Relaxed structures from a DFT study of the reaction Ga(CH3)3(g) → Ga(CH3)2* + CH3* (dissociative adsorption; Ga(CH3)2 goes to the As atom and CH3 to the Ga atom) at two bonded surface atoms (bare Ga and bare As) on clean GaAs(110), strained by +1.5% in its plane

They can include metastable forms and reference structures, such as a clean host or a free molecule. Learned potentials proposed many of the starting structures, and made any amorphous part.

A slab (As30Ga30H12), relaxed in r2SCAN+rVV10 with the first 24 atoms held:
72
Lattice="12.1603 0 0 0 11.4648 0 0 0 27.5" pbc="T T F"
H 0 0.535 6.032
H 4.053 0.535 6.032
H 8.107 0.535 6.032
H 2.027 3.788 6
H 6.08 3.788 6
H 10.134 3.788 6
H 0 6.267 6.032
H 4.053 6.267 6.032
H 8.107 6.267 6.032
H 2.027 9.52 6
H 6.08 9.52 6
H 10.134 9.52 6
As 0 1.433 7.271
As 4.053 1.433 7.271
As 8.107 1.433 7.271
Ga 2.027 2.866 7.271
Ga 6.08 2.866 7.271
Ga 10.134 2.866 7.271
As 0 7.165 7.271
As 4.053 7.165 7.271
As 8.107 7.165 7.271
Ga 2.027 8.599 7.271
Ga 6.08 8.599 7.271
Ga 10.134 8.599 7.271
Ga -0.001 5.652 9.218
Ga 4.053 5.652 9.218
Ga 8.107 5.653 9.218
Ga 0 11.384 9.218
Ga 4.054 11.384 9.218
Ga 8.107 11.385 9.218
As 2.027 4.236 9.27
As 6.08 4.236 9.27
As 10.133 4.236 9.27
As 2.027 9.969 9.27
As 6.08 9.969 9.27
As 10.134 9.968 9.27
As 0 1.35 11.222
As 4.054 1.35 11.223
As 8.107 1.35 11.222
Ga 2.027 2.776 11.223
Ga 6.08 2.777 11.223
Ga 10.134 2.777 11.224
As 0 7.083 11.222
As 4.053 7.083 11.222
As 8.106 7.082 11.223
Ga 2.026 8.51 11.223
Ga 6.08 8.509 11.223
Ga 10.133 8.508 11.224
As 2.027 4.253 13.206
As 6.08 4.252 13.206
As 10.134 4.252 13.207
As 2.027 9.985 13.206
As 6.081 9.985 13.206
As 10.134 9.985 13.206
Ga 0 5.672 13.267
Ga 4.054 5.672 13.267
Ga 8.107 5.67 13.269
Ga 0.001 11.404 13.267
Ga 4.055 11.404 13.268
Ga 8.108 11.403 13.268
Ga 2.025 2.381 14.736
Ga 6.078 2.38 14.736
Ga 10.132 2.38 14.736
Ga 2.026 8.113 14.736
Ga 6.079 8.112 14.736
Ga 10.133 8.113 14.736
As -0.001 1.2 15.391
As 4.052 1.2 15.392
As 8.106 1.2 15.391
As 0 6.933 15.392
As 4.053 6.933 15.392
As 8.106 6.933 15.391

A slab (As30C3Ga31H21), relaxed in r2SCAN+rVV10 with the first 24 atoms held:
85
Lattice="12.1603 0 0 0 11.4648 0 0 0 27.5" pbc="T T F"
H 0 0.535 6.032
H 4.053 0.535 6.032
H 8.107 0.535 6.032
H 2.027 3.788 6
H 6.08 3.788 6
H 10.134 3.788 6
H 0 6.267 6.032
H 4.053 6.267 6.032
H 8.107 6.267 6.032
H 2.027 9.52 6
H 6.08 9.52 6
H 10.134 9.52 6
As 0 1.433 7.271
As 4.053 1.433 7.271
As 8.107 1.433 7.271
Ga 2.027 2.866 7.271
Ga 6.08 2.866 7.271
Ga 10.134 2.866 7.271
As 0 7.165 7.271
As 4.053 7.165 7.271
As 8.107 7.165 7.271
Ga 2.027 8.599 7.271
Ga 6.08 8.599 7.271
Ga 10.134 8.599 7.271
Ga 4.053 5.651 9.218
Ga 8.109 5.654 9.222
Ga 12.158 5.654 9.222
Ga 0 11.383 9.218
Ga 4.053 11.382 9.214
Ga 8.107 11.383 9.218
As 2.025 4.237 9.27
As 6.082 4.237 9.27
As 10.134 4.235 9.271
As 2.026 9.967 9.267
As 6.081 9.967 9.267
As 10.134 9.967 9.273
As 4.054 1.357 11.216
As 8.11 1.351 11.225
As 12.158 1.351 11.225
Ga 2.021 2.778 11.224
Ga 6.086 2.778 11.224
Ga 10.134 2.783 11.229
As 4.053 7.077 11.222
As 8.109 7.081 11.228
As 12.158 7.081 11.228
Ga 2.026 8.5 11.212
Ga 6.081 8.5 11.212
Ga 10.134 8.512 11.232
As 2.026 4.265 13.201
As 6.081 4.265 13.201
As 10.134 4.266 13.21
As 2.023 9.959 13.183
As 6.084 9.96 13.183
As 10.134 9.984 13.22
Ga 4.053 11.363 13.217
Ga -0.001 5.694 13.293
Ga 4.053 5.693 13.288
Ga 8.108 5.694 13.293
Ga 0.01 11.395 13.262
Ga 8.097 11.395 13.262
Ga 1.966 2.414 14.741
Ga 6.142 2.414 14.741
Ga 10.134 2.392 14.729
Ga 10.134 8.117 14.766
Ga 2.028 8.184 14.856
Ga 6.079 8.184 14.855
As 4.054 1.267 15.289
As 8.122 1.192 15.402
As 12.145 1.192 15.402
As 4.053 6.927 15.395
As 8.109 6.943 15.419
As 12.158 6.943 15.419
H 2.13 10.152 16.022
H 5.98 10.154 16.026
C 2.4 10.011 17.077
C 5.707 10.013 17.08
H 2.636 8.964 17.293
H 5.471 8.965 17.294
Ga 4.053 11.096 17.422
H 1.526 10.301 17.662
H 6.578 10.303 17.669
H 3.166 1.601 18.818
H 4.937 1.595 18.828
C 4.049 0.962 18.869
H 4.042 0.457 19.838

A slab (As30C3Ga31H21), relaxed in r2SCAN+rVV10 with the first 24 atoms held:
85
Lattice="12.1603 0 0 0 11.4648 0 0 0 27.5" pbc="T T F"
H 0 0.535 6.032
H 4.053 0.535 6.032
H 8.107 0.535 6.032
H 2.027 3.788 6
H 6.08 3.788 6
H 10.134 3.788 6
H 0 6.267 6.032
H 4.053 6.267 6.032
H 8.107 6.267 6.032
H 2.027 9.52 6
H 6.08 9.52 6
H 10.134 9.52 6
As 0 1.433 7.271
As 4.053 1.433 7.271
As 8.107 1.433 7.271
Ga 2.027 2.866 7.271
Ga 6.08 2.866 7.271
Ga 10.134 2.866 7.271
As 0 7.165 7.271
As 4.053 7.165 7.271
As 8.107 7.165 7.271
Ga 2.027 8.599 7.271
Ga 6.08 8.599 7.271
Ga 10.134 8.599 7.271
Ga 4.051 5.656 9.221
Ga 8.112 5.657 9.225
Ga 12.158 5.656 9.222
Ga 4.059 11.376 9.21
Ga 8.101 11.379 9.214
Ga 12.158 11.378 9.215
As 2.025 4.237 9.267
As 6.081 4.241 9.267
As 10.135 4.234 9.271
As 2.027 9.966 9.277
As 6.081 9.961 9.27
As 10.132 9.969 9.272
As 8.109 1.343 11.222
As 12.154 1.336 11.226
As 4.056 1.352 11.213
Ga 2.015 2.759 11.205
Ga 6.092 2.774 11.212
Ga 10.131 2.774 11.224
As 4.057 7.086 11.22
As 8.112 7.094 11.223
As 12.155 7.093 11.224
Ga 2.029 8.507 11.236
Ga 6.085 8.513 11.234
Ga 10.131 8.523 11.237
As 2.024 4.274 13.153
As 6.094 4.303 13.162
As 10.115 4.271 13.189
As 6.096 9.893 13.235
As 10.123 9.978 13.244
Ga 4.096 11.308 13.176
Ga 4.054 5.708 13.284
Ga 8.109 5.745 13.305
Ga 12.146 5.679 13.263
As 2.031 9.952 13.251
Ga 0.002 11.379 13.266
Ga 8.064 11.373 13.25
Ga 10.134 2.416 14.719
Ga 1.9 2.464 14.707
Ga 6.208 2.495 14.716
Ga 2.057 8.045 14.784
Ga 10.113 8.089 14.783
As 4.064 1.384 15.166
Ga 6.076 8.35 15.195
As 8.127 1.209 15.389
As 12.134 1.202 15.405
As 4.07 6.872 15.399
As 8.099 6.932 15.436
As 12.154 6.911 15.397
H 4.78 10.051 16.188
H 1.988 10.302 16.594
C 5.717 9.706 16.654
H 6.479 10.484 16.684
Ga 4.064 0.142 17.332
H 5.539 9.253 17.629
C 2.444 10.53 17.56
H 2.683 9.598 18.075
H 1.702 11.072 18.149
H 6.182 1.261 18.199
C 5.223 0.997 18.644
H 4.748 1.91 19.01
H 5.398 0.333 19.492

A slab (As30C3Ga31H21), relaxed in r2SCAN+rVV10 with the first 24 atoms held:
85
Lattice="12.1603 0 0 0 11.4648 0 0 0 27.5" pbc="T T F"
H 0 0.535 6.032
H 4.053 0.535 6.032
H 8.107 0.535 6.032
H 2.027 3.788 6
H 6.08 3.788 6
H 10.134 3.788 6
H 0 6.267 6.032
H 4.053 6.267 6.032
H 8.107 6.267 6.032
H 2.027 9.52 6
H 6.08 9.52 6
H 10.134 9.52 6
As 0 1.433 7.271
As 4.053 1.433 7.271
As 8.107 1.433 7.271
Ga 2.027 2.866 7.271
Ga 6.08 2.866 7.271
Ga 10.134 2.866 7.271
As 0 7.165 7.271
As 4.053 7.165 7.271
As 8.107 7.165 7.271
Ga 2.027 8.599 7.271
Ga 6.08 8.599 7.271
Ga 10.134 8.599 7.271
Ga 0 5.651 9.218
Ga 4.053 5.652 9.219
Ga 8.107 5.651 9.218
Ga 0 11.386 9.218
Ga 4.054 11.384 9.219
Ga 8.107 11.386 9.219
As 2.027 4.235 9.27
As 6.08 4.235 9.27
As 10.134 4.236 9.27
As 2.026 9.968 9.271
As 6.08 9.969 9.27
As 10.134 9.97 9.269
As -0.001 1.353 11.223
As 4.054 1.353 11.224
As 8.108 1.353 11.223
Ga 2.025 2.779 11.225
Ga 6.082 2.78 11.226
Ga 10.134 2.78 11.226
As 4.054 7.082 11.225
As 8.11 7.081 11.222
As 12.157 7.081 11.222
Ga 2.023 8.505 11.221
Ga 6.083 8.505 11.221
Ga 10.134 8.51 11.222
As 2.026 4.257 13.199
As 6.082 4.258 13.2
As 10.134 4.252 13.212
As 2.014 9.981 13.203
As 6.092 9.982 13.203
As 10.133 9.985 13.203
Ga 4.053 11.367 13.238
Ga 0 5.673 13.271
Ga 4.054 5.674 13.274
Ga 8.107 5.674 13.271
Ga 8.114 11.411 13.269
Ga 12.154 11.41 13.269
Ga 10.135 2.382 14.747
Ga 2.022 8.114 14.738
Ga 6.086 8.114 14.737
Ga 10.134 8.115 14.736
Ga 2.014 2.421 14.776
Ga 6.095 2.421 14.775
As 4.055 1.2 15.333
As 8.111 1.196 15.394
As 12.158 1.195 15.393
As 4.054 6.947 15.396
As 8.109 6.933 15.398
As 12.158 6.932 15.398
H 2.376 4.384 16.415
H 5.715 4.362 16.433
H 1.456 3.201 17.402
H 6.609 3.162 17.423
C 2.356 3.819 17.355
C 5.721 3.798 17.373
Ga 4.03 2.84 17.762
H 2.238 4.588 18.129
H 5.85 4.564 18.148
H 3.132 0.743 18.932
H 4.903 0.761 18.985
C 4.008 1.379 19.065
H 3.973 1.789 20.079
